Simulation summary

Task: estimate the the study of a defect (r2SCAN, along one configuration coordinate) result for P replacing S in LiBe$_{2}$GaS$_{4}$ (I$\bar{4}$, tetragonal).
Answer: room-temperature width of the acceptor's emission band 0.48 eV and defect's Huang-Rhys factor 13.4

Task: estimate the hybrid DFT (HSE06) result for indium germanate (Fd$\bar{3}$m, cubic).
Answer: computed least direct gap 3.12 eV and computed band gap with spin-orbit coupling 3.09 eV
As measured, In2Ge2O7 (C2/m) has a band gap of 4.43 eV.

Q: What does DFT (r2SCAN) give for the (10$\bar{1}$1) face of divanadium carbide (P$\bar{3}$1m, trigonal)?
A: The surface energy is 3.08 J/m².

Q: What does DFT (r2SCAN) give for Cs$_{2}$Mg$_{2}$(SO$_{4}$)$_{3}$ (P2$_{1}$3, cubic)?
A: The mean surface energy of the equilibrium shape is 0.53 J/m², the flatness of the equilibrium shape is 1, the elongation of the equilibrium shape is 1, the sphericity of the equilibrium shape is 0.94 and the formation energy of a 5 nm particle is -2.055 eV per atom.